Simulation summary

When anatase (TiO<sub>2</sub>) (biaxially strained by +2% in the (001) plane, cell otherwise fixed) is calculated with r2SCAN+D3(BJ), the E<sub>strain</sub> is 14.21 meV atom⁻¹ and the half-trace of the in-plane stress tensor (compression negative) is 9.503 GPa. When zinc-blende SnC (F-43m) (+1.6% uniaxial strain along [110], other dimensions held) is calculated with PBEsol+D3(BJ), the E<sub>strain</sub> is 3.127 meV atom⁻¹ and the uniaxial stress (tension positive) is 4.361 GPa. We ran DFT-PBEsol on tetragonal YSc<sub>4</sub>N<sub>5</sub> (No. 87) (biaxially strained by +2% in the (110) plane, cell otherwise fixed) and found that its E<sub>strain</sub> is 13.80 meV atom⁻¹ and its half-trace of the in-plane stress tensor (compression negative) is 8.921 GPa. We ran optB86b-vdW on SiC2 (P-3m1) (-1% biaxial strain in the (0001) plane) and found that its E<sub>strain</sub> is 3.368 meV atom⁻¹ and its half-trace of the in-plane stress tensor (compression negative) is -5.877 GPa. When trigonal CdZnSSe (No. 156) (+1.5% equibiaxial strain in (0001)) is calculated with Stillinger-Weber (force field), the E<sub>strain</sub> is 4.546 meV atom⁻¹ and the half-trace of the in-plane stress tensor (compression negative) is 2.035 GPa. We ran PET-OMAD-S (machine-learned potential) on LiLaTiO4 (P4/nmm) (-2.25% biaxial strain in the (001) plane) (remark: doubtful: it relaxed to a cell whose proportions differ from the given one's by over 8%) and found that its E<sub>strain</sub> is 10.56 meV atom⁻¹ and its half-trace of the in-plane stress tensor (compression negative) is -6.992 GPa. When Na3MnCPO7 (P21/m) (-2% uniaxial strain along [001]) is calculated with MACE-MPA-0 (machine-learned potential), the E<sub>strain</sub> is 1.429 meV atom⁻¹ and the uniaxial stress (tension positive) is -1.805 GPa. We ran PET-OMat-S (machine-learned potential) on LaBi2 (Cmce) (+2% biaxial strain in the (010) plane, other dimensions held) and found that its E<sub>strain</sub> is 8.997 meV atom⁻¹ and its half-trace of the in-plane stress tensor (compression negative) is 2.009 GPa. We ran SevenNet-l3i5 (machine-learned potential) on In2GaAlSe6 (R3) (+2.25% uniaxial strain along [0001]) and found that its E<sub>strain</sub> is 2.669 meV atom⁻¹ and its uniaxial stress (tension positive) is 1.577 GPa. We ran PET-OMat-S (machine-learned potential) on fluorite-type PtSn<sub>2</sub> (No. 225) (biaxially strained by -2.4% in the (001) plane, cell otherwise fixed) and found that its E<sub>strain</sub> is 17.34 meV atom⁻¹ and its half-trace of the in-plane stress tensor (compression negative) is -5.264 GPa. We ran PET-OMat-S (machine-learned potential) on monoclinic GeSi<sub>2</sub>P<sub>4</sub> (No. 11) (-1.2% equibiaxial strain in (100)) and found that its E<sub>strain</sub> is 2.155 meV atom⁻¹ and its half-trace of the in-plane stress tensor (compression negative) is -1.198 GPa. We ran DFT-PBEsol on a two-dimensional (2D) nanosheet of ZrSn<sub>2</sub>PtSe<sub>8</sub> (+2.25% equibiaxial in-plane strain) and found that its E<sub>strain</sub> is 8.379 meV atom⁻¹ and its average in-plane stress σ<sub>2D</sub> (+ tensile, − compressive) is 1.500 N/m. When orthorhombic perovskite NaTaO<sub>3</sub> (No. 62) (uniaxial [001] strain of +1%) is calculated with DFT-PBE, the E<sub>strain</sub> is 0.668 meV atom⁻¹ and the uniaxial stress (tension positive) is 2.066 GPa. We ran SevenNet-l3i5 (machine-learned potential) on orthorhombic BaSrCoNiO<sub>5</sub> (No. 47) (-1.5% equibiaxial strain in (100)) and found that its E<sub>strain</sub> is 3.429 meV atom⁻¹ and its half-trace of the in-plane stress tensor (compression negative) is -2.793 GPa. We ran PET-OMat-S (machine-learned potential) on hexagonal LuAuGe (No. 186) (uniaxial [11-20] strain of +0.75%) and found that its E<sub>strain</sub> is 0.345 meV atom⁻¹ and its uniaxial stress (tension positive) is 0.736 GPa. When a sheet of SnGeS2Se2 (-2% uniaxial strain along a shortest lattice vector) is calculated with WC, the E<sub>strain</sub> is 3.607 meV atom⁻¹ and the uniaxial stress (tension positive) is -1.498 N/m. We ran PET-MAD-S 1.6+D3(BJ) (machine-learned potential) on monoclinic ordered Sc<sub>0.5</sub>In<sub>0.5</sub>N (No. 12) (+3% equibiaxial strain in (001)) and found that its E<sub>strain</sub> is 22.25 meV atom⁻¹ and its half-trace of the in-plane stress tensor (compression negative) is 9.383 GPa. When rhombohedral CoNiSi<sub>4</sub> (No. 166) (uniaxial [0001] strain of +1.5%) is calculated with PET-OMat-S (machine-learned potential), the E<sub>strain</sub> is 1.418 meV atom⁻¹ and the uniaxial stress (tension positive) is 2.262 GPa. When monoclinic VCrH (No. 8) (+1.5% equibiaxial strain in (001)) is calculated with PET-MAD-S 1.6 (machine-learned potential), the E<sub>strain</sub> is 2.947 meV atom⁻¹ and the half-trace of the in-plane stress tensor (compression negative) is 3.592 GPa. We ran PET-OMAD-S (machine-learned potential) on trigonal ordered W<sub>0.5</sub>Mo<sub>0.5</sub>Al<sub>5</sub> (No. 149) (uniaxial [11-20] strain of -0.5%) and found that its E<sub>strain</sub> is 0.250 meV atom⁻¹ and its uniaxial stress (tension positive) is -1.064 GPa. When In7AlP3Sb5 (P3m1) (+2.4% biaxial strain in the (0001) plane) is calculated with PET-OMAD-S (machine-learned potential), the E<sub>strain</sub> is 9.329 meV atom⁻¹ and the half-trace of the in-plane stress tensor (compression negative) is 2.043 GPa. We ran DFT-PBE on a sheet of Mg2SiSe6S (+0.75% biaxial strain in its plane) (remark: doubtful: the cells may differ in a second way, such as a distortion that only some of them made, so their differences needn't come from the stated change) and found that its E<sub>strain</sub> is 43.99 meV atom⁻¹ and its average in-plane stress σ<sub>2D</sub> (+ tensile, − compressive) is 2.622 N/m. We ran Stillinger-Weber (force field) on tetragonal ordered HgS<sub>0.5</sub>Te<sub>0.5</sub> (No. 115) (+0.5% equibiaxial strain in (001)) and found that its E<sub>strain</sub> is 0.224 meV atom⁻¹ and its half-trace of the in-plane stress tensor (compression negative) is 0.245 GPa. When trigonal ordered Mg<sub>0.5</sub>Zn<sub>0.5</sub>O (No. 156) (uniaxial [0001] strain of +2%) is calculated with rigid-ion Morse (force field), the E<sub>strain</sub> is 1.179 meV atom⁻¹ and the uniaxial stress (tension positive) is 1.705 GPa.